Zn2Rh4MgGe (P4/mmm, no. 123) was studied in r2SCAN, where its elastic constant (C11) equals 317 GPa, its elastic constant (C12) equals 112 GPa, its elastic constant (C13) equals 130 GPa, its elastic constant (C33) equals 271 GPa, its elastic constant (C44) equals 99.7 GPa and its elastic constant (C66) equals 78.7 GPa. Al2SbSe4 (P4/nnc) was studied in r²SCAN+rVV10, where its elastic constant (C11) equals 53.6 GPa, its elastic constant (C12) equals 2.3 GPa, its elastic constant (C13) equals 12.3 GPa, its elastic constant (C33) equals 95.0 GPa, its elastic constant (C44) equals 21.5 GPa and its elastic constant (C66) equals 15.1 GPa. Ag(BF4)F (P4/n) was studied in r2SCAN, where its elastic constant (C11) equals 41.4 GPa, its elastic constant (C12) equals 33.4 GPa, its elastic constant (C13) equals 2.7 GPa, its elastic constant (C33) equals 196 GPa, its elastic constant (C44) equals 7.2 GPa and its elastic constant (C66) equals 4.8 GPa. ordered Ba0.5Sr0.5AuBi (P-3m1, no. 164) was studied in r²SCAN+rVV10, where its elastic constant (C11) equals 113 GPa, its elastic constant (C12) equals 54.8 GPa, its elastic constant (C13) equals 21.4 GPa, its elastic constant (C33) equals 55.3 GPa, its elastic constant (C44) equals 23.7 GPa and its elastic constant (C14) equals 5.2 GPa. Within r²SCAN+rVV10, Sn2Rb6S7 (P212121, no. 19) is found to have an elastic constant (C44) of 7.6 GPa, an elastic constant (C55) of 5.9 GPa and an elastic constant (C66) of 11.0 GPa. orthorhombic antiperovskite Sr3SiO was studied in r²SCAN+rVV10, where its elastic constant (C44) equals 36.7 GPa, its elastic constant (C55) equals 38.8 GPa and its elastic constant (C66) equals 38.3 GPa. Pt2Ca2Ge (C2/c, no. 15) was studied in r2SCAN, where its elastic constant (C44) equals 30.0 GPa, its elastic constant (C55) equals 44.9 GPa, its elastic constant (C66) equals 52.6 GPa, its elastic constant (C15) equals -13.5 GPa, its elastic constant (C25) equals 4.6 GPa and its elastic constant (C35) equals -16.0 GPa. AlGa3Zn (P-1, no. 2) was studied in r2SCAN, where its elastic constant (C44) equals 22.0 GPa, its elastic constant (C55) equals 21.9 GPa, its elastic constant (C66) equals 24.2 GPa, its elastic constant (C14) equals 2.6 GPa, its elastic constant (C15) equals -12.4 GPa and its elastic constant (C16) equals -10.6 GPa. Within r2SCAN, Zr8N7 (C2/m, no. 12) is found to have an elastic constant (C44) of 151 GPa, an elastic constant (C55) of 146 GPa, an elastic constant (C66) of 135 GPa, an elastic constant (C15) of -19.0 GPa, an elastic constant (C25) of 22.5 GPa and an elastic constant (C35) of 0.5 GPa. C4H6N2O4 (P-1, no. 2) was studied in r²SCAN+rVV10, where its elastic constant (C24) equals 4.0 GPa, its elastic constant (C25) equals -7.7 GPa, its elastic constant (C26) equals 5.7 GPa, its elastic constant (C34) equals 2.8 GPa, its elastic constant (C35) equals -1.5 GPa and its elastic constant (C36) equals -2.3 GPa. SrSb3Se6 (P21/m, no. 11) was studied in r²SCAN+rVV10, where its elastic constant (C11) equals 51.1 GPa, its elastic constant (C12) equals 21.8 GPa, its elastic constant (C13) equals 16.9 GPa, its elastic constant (C22) equals 82.2 GPa, its elastic constant (C23) equals 21.3 GPa and its elastic constant (C33) equals 53.2 GPa. Within r2SCAN, Ag2Au9Sn (P4/mmm) is found to have an elastic constant (C11) of 144 GPa, an elastic constant (C12) of 124 GPa, an elastic constant (C13) of 122 GPa, an elastic constant (C33) of 136 GPa, an elastic constant (C44) of 9.7 GPa and an elastic constant (C66) of 14.6 GPa.